Calculated properties

bare Si(100) p(2×2) surface with tilted dimers, P atom (bonded to 2 Si of the surface) of reacted PCl3 (split into P (on Si) and 3 × Cl (on Si)), coverage 0.85 per nm²; r2SCAN+rVV10 (remark: other products may be lower); shortest P–Si_surf bond distance: 2.13 angstrom; maximum P–Si bond distance to the substrate: 2.21 angstrom; perpendicular height above the outermost heavy atom of the adsorbate-free substrate: 1.1 angstrom